Calculated properties

Calculations on neutral atomic hafnium in the gas phase (lowest spin-unrestricted state found) with scalar-relativistic r2SCAN yield a highest occupied orbital energy of -3.78 eV.

With scalar-relativistic r2SCAN, we obtain for a free pair of neutral cadmium and tin atoms (lowest electronic state found) a highest occupied orbital energy (1.4 Å apart) of -5.40 eV, a highest occupied orbital energy (1.5 Å apart) of -5.55 eV, a highest occupied orbital energy (1.6 Å apart) of -5.44 eV, a highest occupied orbital energy (1.8 Å apart) of -5.14 eV, a highest occupied orbital energy (2 Å apart) of -4.91 eV and a highest occupied orbital energy (2.2 Å apart) of -4.71 eV.

With scalar-relativistic r2SCAN, we obtain for a free pair of neutral fluorine and lead atoms (lowest electronic state found) a highest occupied orbital energy (0.25 Å apart) of -2.51 eV, a highest occupied orbital energy (0.3 Å apart) of -2.61 eV, a highest occupied orbital energy (0.35 Å apart) of -3.31 eV, a highest occupied orbital energy (0.4 Å apart) of -4.48 eV, a highest occupied orbital energy (0.45 Å apart) of -4.89 eV and a highest occupied orbital energy (0.5 Å apart) of -4.66 eV.

Calculations on a free pair of neutral sodium and aluminum atoms (lowest electronic state found) with scalar-relativistic r2SCAN yield a highest occupied orbital energy (0.1 Å apart) of -1.26 eV, a highest occupied orbital energy (0.125 Å apart) of -2.37 eV, a highest occupied orbital energy (0.15 Å apart) of -4.63 eV, a highest occupied orbital energy (0.2 Å apart) of -10.38 eV, a highest occupied orbital energy (0.25 Å apart) of -9.81 eV and a highest occupied orbital energy (0.3 Å apart) of -8.83 eV.

With scalar-relativistic r2SCAN, we obtain for a free pair of neutral carbon and tungsten atoms (lowest electronic state found) a highest occupied orbital energy (1.1 Å apart) of -3.60 eV, a highest occupied orbital energy (1.2 Å apart) of -4.52 eV, a highest occupied orbital energy (1.3 Å apart) of -4.88 eV, a highest occupied orbital energy (1.4 Å apart) of -5.15 eV and a highest occupied orbital energy (1.5 Å apart) of -5.35 eV.

With scalar-relativistic r2SCAN, we obtain for a free pair of neutral lanthanum and hafnium atoms (lowest electronic state found) a highest occupied orbital energy (1.5 Å apart) of -2.68 eV, a highest occupied orbital energy (1.6 Å apart) of -2.78 eV, a highest occupied orbital energy (1.8 Å apart) of -2.87 eV, a highest occupied orbital energy (2 Å apart) of -2.59 eV, a highest occupied orbital energy (2.2 Å apart) of -2.95 eV and a highest occupied orbital energy (2.4 Å apart) of -2.96 eV.

Calculations on an isolated pair of neutral K and Os atoms (lowest electronic state found) with scalar-relativistic r2SCAN yield a highest occupied orbital energy (0.7 Å apart) of -3.90 eV, a highest occupied orbital energy (0.8 Å apart) of -5.27 eV, a highest occupied orbital energy (0.9 Å apart) of -5.92 eV, a highest occupied orbital energy (1 Å apart) of -5.24 eV, a highest occupied orbital energy (1.1 Å apart) of -4.87 eV and a highest occupied orbital energy (1.2 Å apart) of -4.68 eV.

Calculations on a free pair of neutral yttrium and iridium atoms (lowest electronic state found) with scalar-relativistic r2SCAN yield a highest occupied orbital energy (0.35 Å apart) of -4.64 eV, a highest occupied orbital energy (0.4 Å apart) of -1.82 eV, a highest occupied orbital energy (0.45 Å apart) of -2.26 eV, a highest occupied orbital energy (0.5 Å apart) of -2.77 eV, a highest occupied orbital energy (0.6 Å apart) of -2.60 eV and a highest occupied orbital energy (0.7 Å apart) of -2.37 eV.

Calculations on a free pair of neutral rubidium and silver atoms (lowest electronic state found) with scalar-relativistic r2SCAN yield a highest occupied orbital energy (0.3 Å apart) of -3.22 eV, a highest occupied orbital energy (0.35 Å apart) of -3.10 eV, a highest occupied orbital energy (0.4 Å apart) of -2.12 eV, a highest occupied orbital energy (0.45 Å apart) of -2.62 eV, a highest occupied orbital energy (0.5 Å apart) of -3.29 eV and a highest occupied orbital energy (0.6 Å apart) of -2.45 eV.

Calculations on a free pair of neutral chromium and krypton atoms (lowest electronic state found) with scalar-relativistic r2SCAN yield a highest occupied orbital energy (0.25 Å apart) of -3.55 eV, a highest occupied orbital energy (0.3 Å apart) of -4.29 eV, a highest occupied orbital energy (0.35 Å apart) of -3.20 eV, a highest occupied orbital energy (0.4 Å apart) of -3.13 eV, a highest occupied orbital energy (0.45 Å apart) of -3.27 eV and a highest occupied orbital energy (0.5 Å apart) of -3.20 eV.

Calculations on an isolated pair of neutral P and Cs atoms (lowest electronic state found) with scalar-relativistic r2SCAN yield a highest occupied orbital energy (0.6 Å apart) of -3.12 eV, a highest occupied orbital energy (0.7 Å apart) of -4.10 eV, a highest occupied orbital energy (0.8 Å apart) of -4.17 eV, a highest occupied orbital energy (0.9 Å apart) of -4.15 eV, a highest occupied orbital energy (1 Å apart) of -3.13 eV and a highest occupied orbital energy (1.1 Å apart) of -4.17 eV.

With scalar-relativistic r2SCAN, we obtain for a free pair of neutral nitrogen and tellurium atoms (lowest electronic state found) a highest occupied orbital energy (0.15 Å apart) of -2.32 eV, a highest occupied orbital energy (0.2 Å apart) of -5.26 eV, a highest occupied orbital energy (0.25 Å apart) of -5.30 eV, a highest occupied orbital energy (0.3 Å apart) of -4.78 eV, a highest occupied orbital energy (0.35 Å apart) of -3.45 eV and a highest occupied orbital energy (0.4 Å apart) of -3.46 eV.